Q: What does transition-state theory on r²SCAN+rVV10 give for the reaction Si3H8(g) + H* → SiH3* + Si2H6(g) (exchange with a surface group; the molecule's Si atom gives one of its own H atoms to the leaving group, and takes the surface's) at a surface Ge atom next to Ge on hydrogen-covered silicon (001) 2×1 surface (2.36 nm² cell) (remark: not checked against measurements)?
A: The base-10 logarithm of the per-site rate (s⁻¹, per free site) of barrier crossing from the gas at 1 Torr and 400 °C is -9.9, the base-10 logarithm of the per-site rate (s⁻¹, per free site) of barrier crossing from the gas at 1 Torr and 600 °C is -7.2, the base-10 logarithm of the per-site rate (s⁻¹, per free site) of barrier crossing from the gas at 1 Torr and 800 °C is -5.5, the base-10 logarithm of the per-site rate (s⁻¹, per free site) of barrier crossing from the gas at 1 Torr and 1000 °C is -4.2, the log10 of the surface reaction rate constant in s⁻¹, starting from the adsorbed state, at 400 °C is -0.8 and the log10 of the surface reaction rate constant in s⁻¹, starting from the adsorbed state, at 600 °C is 2.4.

Task: estimate the PBEsol on HSE06 geometries result for F on O's site next to Li on Zn's site in InGaZnO4 (P2/m) (Ga and Zn ordered in rows, charge +1, spin 1/2, on the O site with 3 In and 1 Zn at a mean 2.12 Å, about Cs symmetry, nucleus: Li with 4 O at 1.90 to 2.13 Å and 1 F at 2.08 Å, part of the defect, 2.13 Å from the atom with the most spin).
Answer: isotropic HFCC of ⁷Li -0.98 MHz, dipolar HFCC A_dip of ⁷Li (A∥ = A_iso + 2A_dip) 1.18 MHz, ⁷Li quadrupolar coupling constant CQ 0.11 MHz and spin-up minus spin-down electron count in the atom's Voronoi cell -0.002 electrons

Task: estimate the RPBE result for a 3-atom Ni cluster on Ti(0001) (lowest form found, unreacted with the surface) (remark: the same calculation in r2SCAN+rVV10 missed its lab check; the slab's magnetism may be an artefact).
Answer: energy released per atom when isolated adatoms aggregate into the cluster (positive if exothermic) 0.12 eV, ΔE for detaching one adatom to infinite separation on the surface 0.22 eV, energy per metal atom referenced to the bulk phase of the metal -0.37 eV and binding energy per atom relative to free atoms (positive = bound) 4.50 eV

Q: What does hybrid DFT (HSE06) give for Co(Ge) in diamond-cubic germanium (net spin 2 μB at charge -1 and 3 μB at charge -2) (remark: this level is far from its measurements; such values missed their lab check)?
A: The energy released on relaxing charge state -1 from the equilibrium geometry of charge state -2 to its own is 0.03 eV, the S (q = -1, from the q = -2 geometry) is 2.5, the ħω_eff, charge state q = -1, along the -1/-2 configuration coordinate is 13 meV, the energy released on relaxing charge state -2 from the equilibrium geometry of charge state -1 to its own is 0.04 eV, the S (q = -2, from the q = -1 geometry) is 2.8 and the ħω_eff, charge state q = -2, along the -1/-2 configuration coordinate is 14 meV.

Task: estimate the ωB97M-V//r²SCAN+rVV10 result for the reaction Mo(CO)6 → Mo(CO)5* + CO at a full inhibitor layer of HCOOH (bound by HCOOH + NH2* → CHO2* + NH3; 4.3 per nm²), less one molecule per cell, on a-Si3N4 with an areal density of 4.3 per nm² for NH2 and 4.3 per nm² for NH (1.16 nm² cell) (remark: not checked against measurements; its edge-sharing tetrahedra may be unusually reactive; one patch of a glass that a learned potential made; the slab has a lower form).
Answer: energy of the transition state with respect to the separated reactants 0.65 eV, reaction barrier from the adsorbed state 1.37 eV, ΔETS = ETS(with inhibitor) − ETS(without inhibitor), best site on each surface 0.08 eV, reaction energy before product desorption, relative to the separated reactants -0.14 eV and E(separated products) − E(separated reactants) 0.13 eV

Q: What does r²SCAN-D4/SMD//B3LYP-D4 give for water attack on cluster-modeled SiCN (Si(NH2)3-N(CH3)SiH3) with Si-N bond rupture in aqueous solution (3 further explicit waters, in pure water, associative path) (remark: this method missed its lab check)?
A: The G(reactant complex) − G(separated reactants) at 25 °C is 1.7 kJ mol⁻¹, the ΔG‡(TS1) vs. separated reactants (Si–O formation, 25 °C) is 71.0 kJ mol⁻¹, the ΔG(INT1, adduct) at 25 °C relative to separated reactants is -7.8 kJ mol⁻¹, the ΔG(separated reactants → TS2) at 25 °C (H transfer) is 6.7 kJ mol⁻¹, the G(INT2, adduct) − G(separated reactants) at 25 °C is 5.6 kJ mol⁻¹ and the Gibbs free energy of TS3 (H transfer) relative to the separated reactants at 25 °C is 43.2 kJ mol⁻¹.

Task: estimate the PBE0-D3(BJ)/SMD//B3LYP-D4 result for the aqueous oxidation of the Si-H bond of Si(SiH3)3-H (a cluster model of silicon) by peracetic acid with HF (3 further explicit waters, etchant at 1 mol/L, its parts already together, one-step oxidation) (remark: this method missed its lab check; B3LYP-D4 and ωB97M-V disagree, so the saddle may be misplaced).
Answer: maximum Gibbs energy rise from the reactants or any minimum to a later transition state at 25 °C 107.1 kJ mol⁻¹ and log10 of the per-bond transition state theory rate in s⁻¹ at 25 °C with 1 M preformed etchant complex -6.0

Task: estimate the r²SCAN+rVV10 result for a free-standing (-111) film of 5 cation layers cut from monoclinic (P21/c) ZrO2 (with 3 NH3 taken up on each face per 44 Å² cell) (remark: not checked against measurements; sensitive to the arrangement of H; the k-mesh can miss a band edge).
Answer: electron affinity measured from the bulk EC to the mean of the two surface vacuum levels 0.48 eV

Q: What does DFT (r2SCAN) give for an unsupported (110) film with a thickness of 0.23 nm, made of WSi2 (tungsten disilicide) (I4/mmm) (1 atomic layer, 300 K, current along [1-1-1]) (remark: not checked against measurements; magnetic here, unlike the bulk, perhaps spuriously)?
A: The ballistic conductance per unit width for a Fermi level shift of -0.2 eV is 4.41 G₀/nm, the ballistic conductance per unit width for a Fermi level shift of -0.1 eV is 4.74 G₀/nm, the ballistic conductance per unit width for a Fermi level shift of +0.1 eV is 4.97 G₀/nm and the ballistic conductance per unit width for a Fermi level shift of +0.2 eV is 4.63 G₀/nm.

Task: estimate the hybrid DFT (HSE06) result for F on O's site next to a vacancy of O in monoclinic HfO2 (P21/c) (on the O site with 4 Hf neighbours at a mean 2.20 Å and the O site with 3 Hf neighbours at a mean 2.08 Å, net spin 0 μB at charge -1 and 1 μB at charge -2) (remark: a lower electronic state was found; such barriers missed their lab check, and real ones can be far lower).
Answer: classical electron-capture energy barrier from the crossing of the configuration-coordinate curves, initial charge -1 0.13 eV

Q: What does harmonic transition-state theory on RPBE//rev-vdW-DF2 give for the reaction Ta((CH3)3CN)(N(CH3)2)3(NH3)* → Ta((CH3)3CN)(N(CH3)2)3(NH2)* + H* on N-terminated ε-TaN(10-11) (remark: further bonds break past the saddle)?
A: The base-10 logarithm of the forward reaction rate constant in s⁻¹ at 200 °C is 9.6, the base-10 logarithm of the forward reaction rate constant in s⁻¹ at 300 °C is 10.3, the base-10 logarithm of the forward reaction rate constant in s⁻¹ at 400 °C is 10.7 and the base-10 logarithm of the per-site reverse rate constant in s⁻¹ at 300 °C and unit coverages is -4.8.

Task: estimate the optB88-vdW//rev-vdW-DF2 result for SiClF3 adsorbed on Si-terminated NiSi2(111) (remark: the same calculation in rev-vdW-DF2 missed its lab check on binding energies).
Answer: free energy of adsorption with harmonic vibrational contributions at 200 °C and 10 Pa 0.82 eV, free energy of adsorption with harmonic vibrational contributions at 300 °C and 10 Pa 1.04 eV and free energy of adsorption with harmonic vibrational contributions at 400 °C and 10 Pa 1.27 eV

Q: What does scalar-relativistic r²SCAN give for an isolated pair of neutral He and Al atoms (lowest electronic state found, spin-unrestricted)?
A: The ⟨S^2⟩ at 1.2 Å separation is 0.77, the ⟨S^2⟩ at 1.3 Å separation is 0.77, the ⟨S^2⟩ at 1.4 Å separation is 0.77, the ⟨S^2⟩ at 1.5 Å separation is 0.77, the ⟨S^2⟩ at 1.6 Å separation is 0.77 and the ⟨S^2⟩ at 1.8 Å separation is 0.77.

Q: What does DFT (r2SCAN) give for an O atom (neighbours Ga at 1.82 Å (which has 4 O), Ga at 1.92 Å (5 O), Ga at 1.98 Å (4 O); 2.71 Å from the defect) at an O vacancy holding one H (charge +1; as H on metal; the missing O was bonded to 3 Ga; nearest metals Ga at 1.8 Å, Ga at 2.0 Å, Ga at 2.9 Å, Ga at 3.0 Å and Ga at 3.4 Å) in amorphous Ga2O3 (remark: not checked against measurements; a learned potential made the glass; without the cell's charged background, about 0.2 eV higher per unit of positive charge; with the core hole its sign may differ)?
A: The O 1s binding energy shift without final-state effects, relative to the O average in the defect-free film is 0.17 eV and the initial-state O 1s core-level shift (CLS) from the same atom's binding energy in the pristine structure is 0.32 eV.

Task: estimate the LAK with a full core hole on r²SCAN geometries result for an O atom (neighbours Ga at 1.81 Å (which has 4 O), Ga at 1.89 Å (5 O), In at 2.16 Å (6 O)) in amorphous In-Ga-O with In:Ga = 1:1 (defect-free, quenched sample 3, 1 eV broadening, energy scale calibrated to ZnO's measured peak) (remark: not checked against measurements; a learned potential made the glass).
Answer: O K-edge σ_abs at peak 1 of 2 1.24 Mb and oxygen K-edge photoabsorption cross section at peak 2 of 2 0.78 Mb

Q: What does HISS give for F(C) in C (carbon) (Fd-3m) (net spin 2 μB at charge -1 and 1 μB at charge -2) (remark: such values missed their lab check)?
A: The vertical transition energy for radiative electron capture, initial charge state -1 is 0.25 eV, the E_opt (vertical), electron photoionization to the conduction band from charge -2 is 0.56 eV, the vertical emission energy for radiative hole capture at charge state -2 is 5.46 eV and the vertical excitation energy from the VBM to the defect level, initial charge state -1 is 5.77 eV.

Task: estimate the ωB97M-V//ωB97X-D3(BJ) result for the gas-phase dissociative electron attachment e⁻ + Sn(OtBu)3 → Sn(OtBu)2 + OtBu⁻ (remark: not checked against measurements).
Answer: thermochemical onset at 0 K -0.31 eV

Task: estimate the RPBE//rev-vdW-DF2 result for the reaction H2* → 2 H* on Mo/N-terminated β-Mo2N(001) (remark: not checked against measurements).
Answer: ΔE of reaction with adsorbates at infinite separation -0.26 eV

Q: What does r²SCAN+rVV10//rev-vdW-DF2 give for the elementary step *HF → *F + *H on Mo(110) (remark: not checked against measurements)?
A: The ΔE of reaction with adsorbates at infinite separation is -1.88 eV.

Q: What does ωB97M-V//r²SCAN+rVV10 give for HfCl4 adsorbed on a full inhibitor layer of trimethoxy(propyl)silane (bound by Si(nPr)(OMe)3 + H* → SiC5H13O2* + CH4O; 1.6 per nm²), less one molecule per cell, on amorphous Ta2O5 surface bearing 4.7 OH groups per nm² (1.27 nm² cell) (remark: not checked against measurements; one patch of a glass that a learned potential made; the slab has a lower form)?
A: The non-dissociative adsorption energy (negative if bound) is -1.94 eV.

Q: What does optB88-vdW//rev-vdW-DF2 give for NbI_ads → Nb_ads + I_ads on NbSi2(10-12), Si-terminated (remark: the same calculation in rev-vdW-DF2 missed its lab check)?
A: The reaction barrier measured from the adsorbed reactant is 0.83 eV.

Task: estimate the ωB97X-D3(BJ) result for gaseous SbH2Br⁻ (doublet, anion of: bromodihydridoantimony).
Answer: ZPE correction 0.339 eV

Q: What does HSE06 ΔSCF on r²SCAN geometries give for an In atom (with a share of the trapped electrons; neighbours O at 2.05, 2.15, 2.21 and 2.24 Å; nearest metal Ga at 2.60 Å; 4.67 Å from the defect) at an O vacancy holding one H (charge -1; as H on metal; the missing O was bonded to 2 In, 1 Ga and 1 Zn; nearest metals In at 2.0 Å, Zn at 2.0 Å, Ga at 2.5 Å, In at 2.6 Å and Zn at 3.1 Å) in amorphous phase of In-Ga-Zn-O with 1:3:6 cation stoichiometry (remark: not checked against measurements; a learned potential made the glass; the structure isn't a minimum in HSE06; metals trap two of the electrons, and in HSE06 such forms are almost never as stable as charge +1; includes a lasting rearrangement of the glass; without the cell's charged background, about 0.2 eV higher per unit of positive charge)?
A: The indium 3d core-level binding energy minus its mean value in the film without defects is -0.45 eV.

Task: estimate the r²SCAN+rVV10 result for one He atom in hydrogenated amorphous carbon (a-C:H, 36 at.% H, C96H54 cell) (at one cell's lowest site, centred 2.37 Å from the nearest atom of the undisturbed glass, closest contact He to H 2.40 Å, at rest) (remark: the glass is a bond-switching model).
Answer: net charge on the He atom by Bader partitioning -0.02 e, maximum displacement magnitude among the glass matrix atoms 0.03 Å and glass strain energy 0.00 eV

Task: estimate the scalar-relativistic r²SCAN result for the Rh–Os pair (neutral atoms, isolated) (lowest electronic state found, spin-unrestricted) (remark: spin-contaminated, so the true ground state's may differ).
Answer: difference between the numbers of majority- and minority-spin electrons at 0.4 Å 3 and difference between the numbers of majority- and minority-spin electrons at 0.8 Å 3

Task: estimate the RPBE//r²SCAN+rVV10 result for the etch reaction HfF4(s) + H2(g) → HfHF3(g) + HF(g) of HfF4(s) (C2/c) (remark: only r2SCAN+rVV10 has a lab check's verdict).
Answer: total reaction energy per atom removed 2.47 eV

Q: What does rev-vdW-DF2 give for the reaction SiBr2N(CH3)2* → SiBrN(CH3)2* + Br* on Si-terminated hexagonal MoSi2(10-11) (remark: this method missed its lab check)?
A: The reaction barrier measured from the adsorbed reactant is 0.15 eV.

Q: What does ωB97M-V/C-PCM//B3LYP-D4 give for the splitting of the Ge-Ge bond by H3PO4 under aqueous conditions in the Ge(GeH3)(OH)2-GeH3 cluster representing germanium (3 further explicit waters, etchant at 1 mol/L, associative path) (remark: this method missed its lab check; ωB97M-V's barriers for Ge and SiGe are far above those from measured etch rates)?
A: The maximum Gibbs energy rise from the reactants or any minimum to a later transition state at 25 °C is 143.9 kJ mol⁻¹ and the log10 of the Eyring rate constant per bond (s⁻¹) at 25 °C and 1 M etchant is -12.4.

Task: estimate the CCSD(T)//ωB97X-D3(BJ) result for the gas-phase dissociative ionization e⁻ + tBuNHNH2 → (CH3)3CNNH2⁺ + H + 2 e⁻ (parent molecule: tert-butylhydrazine).
Answer: thermochemical onset at 0 K 9.95 eV

Q: What does DFT-PBEsol give for rutile-phase TiO2 containing 4 Al in place of Ti and 2 vacant O sites per 12 formula units (lowest arrangement found, stress-free, space group Pmma, the ideal rutile cell's axes a ≤ b, single domain at 0 K and fixed strain) (remark: the same calculation in r2SCAN+rVV10 missed its lab check; undoped rutile TiO2 comes out much too soft)?
A: The avg. static dielectric constant κ is 28.8, the static k-value in the a direction is 20.7, the static permittivity in the b direction is 20.7 and the c-axis static κ is 45.0.

Task: estimate the ωB97M-V/SMD//B3LYP-D4 with no outer waters result for aqueous [RuF4(H2O)2]⁻ (octahedral, doublet).
Answer: IAO partial charge of Ru 1.50 e, average net charge per F ligand from IAO population analysis -0.71 e, mean IAO fragment charge per aquo ligand 0.18 e, intrinsic atomic orbital (IAO) charge of the most positive hydrogen 0.435 e and integrated spin density on Ru 0.89

Task: estimate the HSE06-D3(BJ)//r²SCAN+rVV10 result for the etch step (*O)3SiCl + HCl(g) → (*O)2SiCl2 + *OH (HCl breaking the Si-O back bond) on amorphous SiO2 surface bearing 4.1 OH per square nanometer (at the Si that starts bonded to O at 1.61, O at 1.62, O at 1.64 and Cl at 2.04 Å, whose 1.64 Å bond breaks, 1.45 nm² cell) (remark: one patch of a glass that a learned potential made; one site of one small amorphous model; the reference surface relaxed to a lower form; the surface is metastable, as it has a lower form).
Answer: computed thin-slab bandgap (before the etch step, surface states included) 7.37 eV, highest occupied level of the slab relative to the vacuum level before reaction -8.89 eV, slab LUMO energy vs. vacuum before the reaction step -1.52 eV, computed E_gap (thin slab, incl. surface states, TS) 6.30 eV and computed HOMO–LUMO gap of the thin slab with the reaction products adsorbed, including surface states 7.35 eV